1. β-Si3N4(0001) with 6.0 NH2 and 6.0 NH per nm², surface N atom (bonded to 2 Si, and to Hf of the adsorbate; 1.5 Å below the adsorbate-free surface's top heavy atom) beside the adsorbed product of the step Hf-N-H* + AlCl3 → Hf-N-AlCl2* + HCl (earlier: HfCl4 binds at N-H and loses Cl as HCl, then NH3 replaces the grafted group's Cl with NH2, releasing HCl (three times)), coverage 0.67 per nm²: HSE06 ΔSCF on r²SCAN+rVV10 geometries (remark: its lab check passed, but had no case like this; the product may have lower forms) N 1s XPS binding energy referred to the vacuum level of the surface before adsorption and calibrated to a single measured peak 399.53 eV, N 1s core-level shift with respect to the substrate line -0.91 eV
2. α-quartz SiO2(0001) with 9.7 geminal silanols per nm², N atom (in C12H33N4Zr; bonded to 2 C and Zr; one of 3 alike) of reacted Zr(NEtMe)4 (turned into C12H33N4Zr (with H from the slab, on O)), coverage 0.70 per nm²: r²SCAN ΔSCF on r²SCAN+rVV10 geometries (remark: its lab check passed, but had no case like this; other products may be lower) N 1s XPS binding energy referred to the vacuum level of the surface before adsorption and calibrated to a single measured peak 402.63 eV